Calculated properties

DFT-r2SCAN predicts that SrSc<sub>2</sub>Pt<sub>3</sub> (Pnma, no. 62) (slab: large) (remark: −3.24 eV on another face) has a r²SCAN relative adsorption energy ΔΔE_ads(OH − OOH) of -4.076 eV.